First-principles data

formula & symmetry & case & theory & remark & result & measured \\
\hline
BaMgSe2O6 & R-3 & - & HSE06 hybrid DFT & - & lowest zone-center optical phonon frequency (negative if imaginary) 48.72 1/cm & - \\
cubic perovskite CsMgCl3 & Pm-3m & - & DFT-LDA & - & B0 42 GPa & - \\
SrCo2O3 & Cmmm, orthorhombic & - & DFT (PBEsol) & - & electronic density of states near the Fermi level (within about 0.2 eV) 0.854 states/eV per atom; spin polarization ratio near the Fermi energy -73.82 %; Voigt–Reuss–Hill shear modulus 45.62 GPa; Hill-averaged Young's modulus 119.9 GPa; νH 0.314; speed of sound (longitudinal, polycrystalline) 5.509 km/s & - \\
La2Zr2O7 & C2/m & - & evGW0@r2SCAN & - & calculated bandgap 5.79 eV & - \\
CaMn2Sb2 & P2_1/m, monoclinic & - & r2SCAN meta-GGA & doubtful: it relaxed to a cell whose proportions differ from the given one's by over 8%; without LO-TO splitting & ω_max(Γ) 220 1/cm & - \\
LuFCl2 & C2/c, monoclinic & pressurized to 4 GPa & DFT (PBEsol) & - & lowest zone-center optical phonon frequency (negative if imaginary) 88.54 1/cm; average electronic part of the relative permittivity 3.763; n∞ (orientational average) 1.940 & - \\
Mg2La2Cu2Si3Ge & C2, monoclinic & cell parameters taken from Mg2La2Ag2Si3Ge & HISS & - & calculated bandgap 0.00 eV & - \\
HfAgSn & P6_3mc, hexagonal & - & DFT (PBEsol) & - & cell volume per atom 19.8 A^3/atom & - \\
PtV2S4Se2 & C2/m & on the lattice of PtNb2S4Se2 & rVV10 & without LO-TO splitting & ω_max(Γ) 353 1/cm & - \\
AgSnF6 & P-1, triclinic & (001) plane strained biaxially by +3% & DFT-LDA & without LO-TO splitting & ω_max(Γ) 545 1/cm & - \\
Nb2Pd & P4/nmm, tetragonal & pressurized to 2 GPa & r2SCAN+rVV10+SOC & - & electronic density of states near the Fermi level (within about 0.2 eV) 0.766 states/eV per atom & - \\
In4Sb3Se & I-42m & - & HSE06 hybrid DFT & - & cell volume per atom 35.0 A^3/atom & - \\
ordered Ge0.7Si0.3 & R3m, rhombohedral & (11-20) plane strained biaxially by +0.8% & r2SCAN meta-GGA & - & ΔE vs. the undeformed cell 1.619 meV atom⁻¹; half-trace of the in-plane stress tensor (compression negative) 1.462 GPa & - \\
GaAlB2P4 & Amm2, orthorhombic & - & PET-OMAD-S (machine-learned potential) & - & elastic Debye temperature θD 599.4 K & - \\
SrMgZn3 & I-4m2, tetragonal & - & AM05+SOC & - & electronic density of states near the Fermi level (within about 0.2 eV) 0.549 states/eV per atom & - \\
Hf2GeS4Se2 & Cm, monoclinic & [010] axis strained uniaxially by -1.5% & r2SCAN+D3(BJ) & - & ΔE vs. the undeformed cell 2.238 meV atom⁻¹; σ_uniaxial (tensile > 0) -2.066 GPa & - \\
ordered Ba0.5Ca0.5S & R-3m, rhombohedral & cell parameters taken from SrCaS2 & HSE06 hybrid DFT & - & calculated Eg (direct) 3.303 eV & - \\
tungsten monoboride & P2_1/m, monoclinic & - & r2SCAN meta-GGA & - & electronic density of states near the Fermi level (within about 0.4 eV) 0.365 states/eV per atom & - \\
Ir4PdAuZn6 & I4/mmm, tetragonal & [001] axis strained uniaxially by -1% & DFT (PBEsol) & - & electronic density of states near the Fermi level (within about 0.4 eV) 0.492 states/eV per atom; ΔE vs. the undeformed cell 0.544 meV atom⁻¹; σ_uniaxial (tensile > 0) -1.408 GPa & - \\
lead orthogermanate & P1, triclinic & cell parameters taken from SnPb2O4 & HSE06 hybrid DFT & - & calculated Eg (direct) 2.575 eV & - \\
AgInSnS4 & I-4, tetragonal & - & DFT (PBEsol) & - & me* 0.16 m0 & - \\
zinc-blende ZnSe & F-43m, cubic & - & SCAN & - & calculated Eg (direct) 1.854 eV & band gap 2.8 eV (bulk) \\
La2YO3 & P-3m1, trigonal & biaxially strained by +2.4% in the (0001) plane, cell otherwise fixed & HSE06 hybrid DFT & without LO-TO splitting & ω_max(Γ) 362 1/cm & - \\
SrMg2P2O8 & P-3, trigonal & - & r2SCAN+D4 & - & cell volume per atom 14.2 A^3/atom & - \\